{"formula": "bare NiSi(010), in the setting Pnma, whose b is the shortest axis", "case": "surface Si atom (bonded to 4 Ni, and to N of the adsorbate; level with the adsorbate-free surface's top heavy atom) beside intact adsorbed NMe3, coverage 0.89 per nm²", "xc": "r2SCAN+rVV10", "remark": "the thin slab distorts; the surface is metastable, as it has a lower form", "shortest Si-Ni bond distance [angstrom]": 2.28, "longest Si-Ni bond distance [angstrom]": 2.49, "d(Si–N_ads) [angstrom]": 2.05}